1. Sc2Rh2In (Immm): r2SCAN reflectivity (450 nm) 48 %, reflectivity (550 nm) 50 %, reflectivity (633 nm) 44 %, reflectivity (650 nm) 43 %
2. intermetallic Ag<sub>2</sub>In<sub>3</sub>Ga<sub>9</sub> (Immm, orthorhombic): r2SCAN reflectivity (450 nm) 83 %, reflectivity (550 nm) 83 %, reflectivity (633 nm) 83 %, reflectivity (650 nm) 83 %
3. C2 Sb1 Ti3 (P6<sub>3</sub>/mmc, hexagonal): r2SCAN reflectivity (450 nm) 43 %, reflectivity (550 nm) 41 %, reflectivity (633 nm) 56 %, reflectivity (650 nm) 57 %
4. intermetallic CuAuIn<sub>2</sub> (Amm2, orthorhombic): r2SCAN reflectivity (450 nm) 77 %, reflectivity (550 nm) 77 %, reflectivity (633 nm) 76 %, reflectivity (650 nm) 75 %
5. BaAuIn2Al (I4mm): r2SCAN reflectivity (450 nm) 53 %, reflectivity (550 nm) 54 %, reflectivity (633 nm) 60 %, reflectivity (650 nm) 60 %
6. intermetallic Pd<sub>2</sub>Pt<sub>4</sub>Au (C2/m, monoclinic): r2SCAN reflectivity (450 nm) 69 %, reflectivity (550 nm) 74 %, reflectivity (633 nm) 77 %, reflectivity (650 nm) 77 %
7. intermetallic Pd<sub>2</sub>Pt (I4/mmm, tetragonal): r2SCAN reflectivity (450 nm) 68 %, reflectivity (550 nm) 73 %, reflectivity (633 nm) 76 %, reflectivity (650 nm) 77 %
8. PaPuSe4 (P4/mmm): r2SCAN+rVV10 reflectivity (450 nm) 31 %, reflectivity (550 nm) 38 %, reflectivity (633 nm) 41 %, reflectivity (650 nm) 41 %
9. intermetallic LaNiPdGa (P-3m1, trigonal): r2SCAN reflectivity (450 nm) 46 %, reflectivity (550 nm) 50 %, reflectivity (633 nm) 49 %, reflectivity (650 nm) 48 %
10. La3Zn2Si4 (C2/m): r2SCAN reflectivity (450 nm) 40 %, reflectivity (550 nm) 46 %, reflectivity (633 nm) 51 %, reflectivity (650 nm) 52 %
11. AcPd2Al3 (P6/mmm): r2SCAN reflectivity (450 nm) 49 %, reflectivity (550 nm) 55 %, reflectivity (633 nm) 59 %, reflectivity (650 nm) 57 %
12. intermetallic Ba<sub>3</sub>Ag<sub>4</sub>Bi<sub>4</sub> (Immm, orthorhombic): r2SCAN+rVV10 reflectivity (450 nm) 51 %, reflectivity (550 nm) 51 %, reflectivity (633 nm) 48 %, reflectivity (650 nm) 47 %
13. SrCaRhP (strontium calcium rhodium phosphide) (Amm2, orthorhombic): r2SCAN reflectivity (450 nm) 45 %, reflectivity (550 nm) 42 %, reflectivity (633 nm) 46 %, reflectivity (650 nm) 46 %
14. HfTaGe (hafnium tantalum germanide) (Pnma, orthorhombic): r2SCAN reflectivity (450 nm) 45 %, reflectivity (550 nm) 49 %, reflectivity (633 nm) 52 %, reflectivity (650 nm) 52 %
15. Ac1 O1 P1 Tc1 (P4/nmm, tetragonal): r2SCAN reflectivity (450 nm) 27 %, reflectivity (550 nm) 25 %, reflectivity (633 nm) 33 %, reflectivity (650 nm) 36 %
16. intermetallic TaFe<sub>4</sub> (I4/m, tetragonal): r2SCAN reflectivity (450 nm) 53 %, reflectivity (550 nm) 53 %, reflectivity (633 nm) 53 %, reflectivity (650 nm) 53 %
17. CaRhBi (Pnma): r2SCAN reflectivity (450 nm) 38 %, reflectivity (550 nm) 36 %, reflectivity (633 nm) 39 %, reflectivity (650 nm) 41 %
18. intermetallic MnCo<sub>2</sub> (I4/mmm, tetragonal): r2SCAN reflectivity (450 nm) 51 %, reflectivity (550 nm) 53 %, reflectivity (633 nm) 58 %, reflectivity (650 nm) 58 %
19. double perovskite Ba<sub>2</sub>CaOsO<sub>6</sub>: r2SCAN reflectivity (450 nm) 23 %, reflectivity (550 nm) 18 %, reflectivity (633 nm) 16 %, reflectivity (650 nm) 15 %
20. La<sub>5</sub>YSe<sub>6</sub> (lanthanum yttrium selenide) (C2/m, monoclinic): r2SCAN+rVV10 reflectivity (450 nm) 16 %, reflectivity (550 nm) 29 %, reflectivity (633 nm) 43 %, reflectivity (650 nm) 50 %
21. YGaSi (Imma): r2SCAN reflectivity (450 nm) 52 %, reflectivity (550 nm) 54 %, reflectivity (633 nm) 53 %, reflectivity (650 nm) 54 %
22. Ba<sub>2</sub>PdAuSb<sub>2</sub> (barium palladium gold antimonide) (P-6m2, hexagonal): r2SCAN+rVV10 reflectivity (450 nm) 34 %, reflectivity (550 nm) 39 %, reflectivity (633 nm) 45 %, reflectivity (650 nm) 43 %
23. intermetallic V<sub>5</sub>MoAl<sub>2</sub> (P-4m2, tetragonal): r2SCAN reflectivity (450 nm) 57 %, reflectivity (550 nm) 60 %, reflectivity (633 nm) 62 %, reflectivity (650 nm) 62 %
24. intermetallic SrCa<sub>2</sub>Cu<sub>2</sub> (P4/mbm, tetragonal): r2SCAN reflectivity (450 nm) 55 %, reflectivity (550 nm) 63 %, reflectivity (633 nm) 67 %, reflectivity (650 nm) 67 %
25. intermetallic Y<sub>3</sub>Pd<sub>12</sub>Sn (P4/mmm, tetragonal): r2SCAN reflectivity (450 nm) 57 %, reflectivity (550 nm) 51 %, reflectivity (633 nm) 50 %, reflectivity (650 nm) 51 %
26. Sc<sub>3</sub>Mo<sub>2</sub>Si<sub>3</sub> (scandium molybdenum silicide) (P6<sub>3</sub>/mcm, hexagonal): r2SCAN reflectivity (450 nm) 48 %, reflectivity (550 nm) 52 %, reflectivity (633 nm) 55 %, reflectivity (650 nm) 56 %
27. B1 In2 O1 Y6 (Fm-3m, cubic): r2SCAN reflectivity (450 nm) 48 %, reflectivity (550 nm) 53 %, reflectivity (633 nm) 46 %, reflectivity (650 nm) 45 %
28. Al3 Cu2 Hf2 Ni1 Y1 (Amm2, orthorhombic): r2SCAN reflectivity (450 nm) 52 %, reflectivity (550 nm) 51 %, reflectivity (633 nm) 53 %, reflectivity (650 nm) 53 %
29. La5Si2B8 (P4/mbm): r2SCAN reflectivity (450 nm) 39 %, reflectivity (550 nm) 46 %, reflectivity (633 nm) 42 %, reflectivity (650 nm) 42 %
30. B₂ErIr₃ (P6/mmm): r2SCAN reflectivity (450 nm) 46 %, reflectivity (550 nm) 57 %, reflectivity (633 nm) 54 %, reflectivity (650 nm) 52 %
31. ScRu4Sn6 (I-42m): r2SCAN reflectivity (450 nm) 49 %, reflectivity (550 nm) 45 %, reflectivity (633 nm) 44 %, reflectivity (650 nm) 43 %
32. intermetallic Mg<sub>5</sub>Al (P1, triclinic): r2SCAN reflectivity (450 nm) 90 %, reflectivity (550 nm) 89 %, reflectivity (633 nm) 89 %, reflectivity (650 nm) 89 %